Computed values

TiWO5 in Amm2; DFT (LDA); average DOS within approximately ±0.2 eV of the Fermi level: 0.089 states/eV per atom
rock-salt InN in Fm-3m, +2.4% biaxial strain in the (001) plane, other dimensions held; GFN1-xTB (tight binding); E_strained − E_unstrained: 16.55 meV/atom; average in-plane normal stress (+ tensile, − compressive): 6.901 GPa
Pb2ZrSnO6 in Fm-3m, at 2.5 GPa; HSE06@PBE; theoretical band gap: 3.67 eV
HfSiC2 in R3m, -2% (0001) biaxial strain; DFT-PBE; theoretical band gap: 1.16 eV